Computed values

Calculations on the reaction O-H* + SnMe(NMe2)3 → O-SnMe(NMe2)2* + HNMe2 (first ligand exchange) on α-cristobalite SiO2(101) with a single-silanol density of 4.9 nm⁻² (in-plane supercell area of 1.63 nm²) with HSE06-D3(BJ)//r²SCAN+rVV10 with a ωB97M-V cluster correction (remark: r2SCAN+rVV10 missed its lab check on barriers; a barrierless path may exist) yield an activation energy from the adsorbed state of 0.21 eV, a transition-state energy relative to the separated reactants of -1.22 eV, a reverse activation barrier E_a,r with respect to the adsorbed products of 0.74 eV and an overall barrier height including desorption, max(E_j − E_i) over all states i and later states j of 0.49 eV.
Calculations on the reaction SiH2(g) + Cl* → SiH2Cl* (insertion in a surface bond) at a surface Ge atom on Cl-terminated Ge(001)-(2×1) (A = 2.56 nm² per surface cell) with r²SCAN+rVV10 (remark: not checked against measurements; a barrierless path may exist; a lower path may exist; other bonds change too) yield a ΔE‡ (from the start of the path) of 1.20 eV and an energy barrier of the reverse step of 2.38 eV.
Calculations on the reaction GeH3Cl(g) → GeH3* + Cl* (dissociative adsorption) at neighbouring atoms of two dimers in one row (bare Si and bare Si) on Si(001)-(2×1) with all other surface sites capped by H (A = 2.36 nm² per surface cell) with rev-vdW-DF2//r²SCAN+rVV10 (remark: r2SCAN+rVV10 missed its lab check on barriers) yield an activation energy from the adsorbed state of 0.14 eV, a transition-state energy relative to the separated reactants of -0.48 eV, an energy barrier of the reverse step of 2.44 eV and an energetic span of the reaction path (largest rise from any state to a later one) of 0.14 eV.